* ScC in Pnma, (001) surface: r²SCAN surface energy σ 2.00 J/m²